Formula  Space group  Functional  Result
Fe3ZnCd2  P4/mmm  SevenNet-l3i5 (machine-learned potential)  Hill-averaged shear modulus G_H 39.84 GPa; Hill Young's modulus E_H 107.6 GPa; C11 182.8 GPa; C12 72.37 GPa; C13 108.0 GPa; C33 139.2 GPa
ZrIrSi  P-62m  GGA-PBEsol  mean atomic volume 16 Å3/atom